Ga<sub>2</sub>SeS, neutral Ga vacancy (next to 1 Ga and 3 Se) in a sheet, 36-atom simulation cell
functional: DFT (PBE)
remark: doubtful
E<sub>vac</sub> − E<sub>VBM</sub>: 5.88 eV

YAgO<sub>2</sub> (P6<sub>3</sub>/mmc), N at the O position, on 1 of 16 sublattice sites
functional: DFT (PBEsol)
net spin magnetic moment per cell: 1 Bohr magnetons
maximum site-projected spin moment: 0.401 Bohr magnetons

IrCo (C2/m)
functional: DFT (PBEsol)
minimum distance between any two atoms: 2.520 Å

chalcopyrite lithium indium telluride, (110) surface plane, film 13.8 angstroms in thickness
functional: revTPSS
electron affinity: 3.89 eV